Computed values

* hydroxylated m-ZrO₂(1̄11) slab with 4.5 bridge-bonded OH per nm² of surface, surface Zr atom (bonded to 6 O; 1.3 Å below the adsorbate-free surface's top heavy atom) beside reacted Cl2 (split into Cl (on Zr) and ClHO (with OH from the slab, on Zr)), θ = 0.75 nm⁻²: r2SCAN+rVV10 (remark: other products may be lower) distance from Zr to its nearest bonded O neighbour 1.98 Å, longest Zr–O bond length 2.20 Å